Calculations on the reaction HfCl4 → HfCl3* + Cl* on Cu(111) (clean surface) (in-plane cell area 0.88 nm²) with RPBE//r2SCAN+rVV10 (remark: r2SCAN+rVV10 missed its lab check on barriers) yield an activation energy from the adsorbed state of -0.05 eV and an energy of the transition state with respect to the separated reactants of 0.81 eV. Calculations on the gas-phase dissociative electron attachment e⁻ + SiMe2F → SiMeF + CH3⁻ with PBE0-D3(BJ)//ωB97X-D3(BJ) (remark: not checked against measurements) yield a thermochemical threshold at 0 K of 2.57 eV. Calculations on the second intermediate in the aqueous cleavage of the Si-N bond of Si(NH2)2-NH in the ring Si(NH2)2NH(SiH2NH) (a cluster model of silicon nitride) by H3PO4 (3 further explicit waters, etchant at 1 mol/L, associative path; at this point: adduct) with B3LYP-D4/C-PCM yield a Si–N distance to the leaving group of 2.067 angstrom, a Si–O bond distance (new bond) of 1.669 angstrom and an angle between the newly bound group and the leaving group at the reaction center of 92 degrees. With ωB97M-V/SMD//B3LYP-D4, we obtain for the first transition state in the aqueous cleavage of the Si-O bond of Si(OH)2-O in the ring Si(OH)2O(Si(OH)2O)3 (a cluster model of SiO2) by acid hydrolysis with H3O⁺ (3 further explicit waters, etchant at 1 mol/L, associative path; at this point: Si-O forms) a WBI of the Si–O bond to the leaving group of 0.65, an IAO charge on the central Si atom of 1.92 e, an intrinsic atomic orbital (IAO) charge of the departing oxygen of -1.02 e and a Si-O Wiberg bond order (forming bond) of 0.21.